Computed values

According to r2SCAN, Au substituting for Cu in Pd6CuAs in C2/m (1 in 4) has an a-axis length of 5.890 Å, a unit-cell edge length b of 5.874 Å, a c lattice constant of 7.426 Å, a mean dopant–neighbour distance over the 12 closest atoms of 2.774 Å and a change in average atomic volume of 1.736 %.
According to r2SCAN, monoclinic Ga$_3$In$_3$AsP$_5$ in No. 6 has a hole effective mass m$_h$* harmonically averaged over directions of 0.255 m_e, a polycrystalline shear modulus in the Voigt-Reuss-Hill approximation of 31.23 GPa, an E$_{VRH}$ of 81.30 GPa, an energy relative to the composition-weighted average of InGaP$_2$ and InGaAs$_2$ in their Cmmm forms of 1.745 meV atom⁻¹, a Voigt-Reuss-Hill Poisson ratio ν$_{VRH}$ of 0.302 and a Vickers hardness (empirical model) of 4.715 GPa.
According to r2SCAN+SOC, silicon incorporated on the tin sublattice in hexagonal SnPt (on 1 of 24 sublattice sites) (remark: doubtful: it includes the strain energy of another functional's geometry) has a substitutional energy of 0.27 eV.
At the r2SCAN+D4 level, sulfur incorporated on the selenium sublattice in trigonal BiLa$_3$Se$_2$ in No. 164 (on 1 of 8 sublattice sites) shows a substitutional energy of -0.37 eV.
According to r2SCAN, a neutral H vacancy (12-fold site) in Ba2CdH6 in I4/mmm (45-atom cell) has an average outward displacement of the defect's nearest neighbors of -0.018 Å and a maximum atomic displacement in the host lattice of 0.084 Å.
At the PBEsol level, a (11-20)-oriented trigonal Zn$_4$SSe$_3$ surface in No. 156 (7.9 Å thin film) shows a theoretical E$_{gap}$ of 2.29 eV.
According to HSE06, B substituting for C (next to 3 Nb and 3 Ta) in VNb2TaC4 in R-3m (1 in 16) has an electronic DOS in a window of about ±0.4 eV centered on the Fermi energy of 0.294 states/eV per atom.
According to r2SCAN, a neutral Li-on-Ru antisite in Li2MgRuO4 in P2/m (32-atom cell) has an average outward displacement of the defect's nearest neighbors of 0.133 Å and a maximum atomic displacement in the host lattice of 0.179 Å.
At the v2-sregTM level, Pd substituting for Ni (next to 4 Fe, 4 Ni and 4 Pt) in Fe3CoPtNi3 in P4mm (1 in 12) shows an electronic DOS in a window of about ±0.4 eV centered on the Fermi energy of 0.817 states/eV per atom, a spin polarisation in the vicinity of the Fermi level of -43.69 %, a net spin magnetic moment per cell of 47.66 Bohr magnetons and a max. atomic spin moment m$_s$ of 2.779 Bohr magnetons.
At the HSE06 level, monoclinic Cd$_6$SSe$_4$Te in No. 5 shows an atomic volume of 29.3 Å3/atom.
According to r2SCAN, Fe substituting for In in zinc-blende InP in F-43m (1 in 16) has a substitutional energy of 1.34 eV.
At the PBEsol level, a (100)-oriented tetragonal Pd$_7$Mo surface in No. 139 (3.9 Å thin film) shows an electron work function of 5.04 eV.
At the SevenNet-l3i5 (machine-learned potential) level, trigonal Nd$_2$CN$_2$O$_2$ in No. 164 shows an atomic volume of 15.9 Å3/atom.
At the MS-B86bl level, aluminum incorporated on the boron sublattice (site 1 of 2) in orthorhombic SnB$_4$O$_7$ in No. 31 (on 1 of 16 sublattice sites) (remark: doubtful: it includes the strain energy of another functional's geometry) shows a substitutional energy of -0.74 eV.
According to PBEsol, the neutral carbon interstitial in triclinic Zn$_{10}$Cu$_2$Sc in No. 2 (cell size N$_{atoms}$ = 26) has an electronic DOS in a window of about ±0.4 eV centered on the Fermi energy of 0.302 states/eV per atom.
At the HSE06 level, Fe substituting for In (site 5 of 8) in In8PAs7 in Cm (1 in 16) shows a substitutional energy of 1.19 eV.